crystal  symmetry  case  functional  remark  result
Cr3Sn  Pm-3n  -  r2SCAN meta-GGA  -  a-axis length 4.757 Å; D_calc 8.477 g cm⁻³; mean NN distance 2.448 Å; average distance from Sn to its 12 nearest neighbors 2.659 Å
MnFe2Ni  P4mm  (110) surface, 6.9 Å film  HSE06 hybrid DFT  -  density of states within about 0.2 eV of the Fermi energy 0.336 states/eV per atom; spin polarisation near the Fermi level -44.12 %; largest atomic spin magnetic moment 4.083 μ_B
Bi2O2Te  I4/mmm  Se_Te defect, 1 in 5  r²SCANh  -  theoretical max. energy gap near E_F 0.676 eV; theoretical energy of the lowest unoccupied state relative to the highest occupied state 0.676 eV
GaRhMg2  P6_3/mmc  neutral Rh_Mg defect, 32-atom cell  DFT (PBEsol)  -  density of states within about 0.4 eV of the Fermi energy 0.464 states/eV per atom
MoWS3Se  -  neutral Va_Se defect in a sheet, 36-atom cell  r²SCAN+SOC  doubtful  valence band maximum below the vacuum level 5.95 eV
Pt2Fe2V  C2/m  -  SevenNet-l3i5 (machine-learned potential)  doubtful: it relaxed to a cell whose proportions differ from the given one's by over 8%; without LO-TO splitting  top zone-centre optical mode 272 1/cm
Au3TiMg2 (101) surface  P4/mmm  12.1 Å film  r2SCAN meta-GGA  -  mean NN distance 2.772 Å; slab thickness d between the centres of the outermost atoms 11.26 Å; closest atom–atom distance 2.711 Å
Ir6Zn3AlGa2  Cmmm  -  r2SCAN meta-GGA  -  volume per atom 13.6 Å3/atom
Sc2AsSe  P63/mmc  Mo substituting for Sc, 1 in 16  PBEsol+DMFT  -  maximum PM-phase persistent d-shell moment 0.202 μ_B; largest instantaneous d-electron local moment 1.782 μ_B
BiTeS (001) surface  C2/m  5.6 Å film  DFT (PBEsol)  -  valence band maximum below the vacuum level 4.37 eV
Ga3In2AsSb4 (010) surface  Imm2  8.8 Å film  HLE16  -  theoretical VBM–CBM gap 0.88 eV
Ti2Cr2C3N  R-3m  -  r²SCAN+rVV10  -  volume per atom 9.0 Å3/atom
Sn4AlAg3Sr2  P-4m2  -  DFT (PBEsol)  -  volume per atom 24.6 Å3/atom
CuSr2Ba (11-20) surface  R-3m  10.9 Å film  MS1  doubtful: it includes the strain energy of another functional's geometry  surface energy 0.45 J/m²
GaAlPdPtZr2  Amm2  -  SG4  doubtful: it includes the strain energy of another functional's geometry  mixing enthalpy with respect to P-6m2 Zr2PtPdGa2 and P-6m2 Zr2PtPdAl2 9.533 meV per atom
NiPd2Pt2Fe5 (110) surface  P4mm  5.6 Å film  HSE06 hybrid DFT  doubtful: it includes the strain energy of another functional's geometry  surface energy 1.80 J/m²
ordered AlP0.8Sb0.2  I-4  neutral Va_Sb defect, 40-atom cell, from the pure elements  DFT (PBEsol)  -  defect formation enthalpy ΔH_f 3.48 eV
AuPd5Mg4 (110) surface  P4/mmm  4.5 Å film  HSE06 hybrid DFT  -  theoretical VBM–CBM gap 0.00 eV
GaZn2LaGe  P4/nmm  neutral Va_Ge defect, 40-atom cell, from the pure elements  r2SCAN meta-GGA  -  defect formation enthalpy ΔH_f 1.71 eV
ScGe2  Cmcm  (100) surface, 3.9 Å film  DFT (PBEsol)  -  mean NN distance 2.589 Å; slab thickness d between the centres of the outermost atoms 2.284 Å; closest atom–atom distance 2.524 Å
TiZrB  Cm  -  SevenNet-l3i5 (machine-learned potential)  -  volume per atom 15.0 Å3/atom
MnBaPF (100) surface  P4/nmm  7.9 Å film  DFT (PBEsol)  -  workfunction 2.86 eV
Ru3Te8  R-3  P_Te defect (3-fold site), 1 in 24  r2SCAN meta-GGA  -  a-axis length 9.305 Å; lattice constant c 10.92 Å; avg. dopant–NN distance (3 neighbors) 2.361 Å; relative variation of the volume per atom -0.708 %
Ga4InP2Sb3  R3m  neutral P_i defect, 30-atom cell  BLYP  -  density of states within about 0.4 eV of the Fermi energy 0.135 states/eV per atom
La4N2O3  C2/m  -  HSE12  -  theoretical VBM–CBM gap 3.01 eV
Al4Nb2La  I4/mmm  -  DFT-LDA  -  theoretical VBM–CBM gap 0.00 eV
Re6V2Ta3Si  Cmmm  -  N12  -  volume per atom 14.7 Å3/atom
Si2CGe  Cm  (010) surface, 6.6 Å film  r2SCAN meta-GGA  -  surface energy 1.26 J/m²
AsP5  -  neutral P vacancy (site 4 of 5) in a sheet, 30-atom cell  r2SCAN meta-GGA  doubtful  conduction band minimum below the vacuum level 4.73 eV
Ga2CuPdBa (110) surface  P4/nmm  4.4 Å film  PET-OMat-S (machine-learned potential)  -  surface energy 0.59 J/m²
WPtAl  I-4m2  -  r²SCAN+D3(BJ)-ATM  -  density of states within about 0.4 eV of the Fermi energy 0.443 states/eV per atom
Ge3C2 (110) surface  Imm2  8.1 Å film  DFT (PBEsol)  -  valence band maximum below the vacuum level 4.61 eV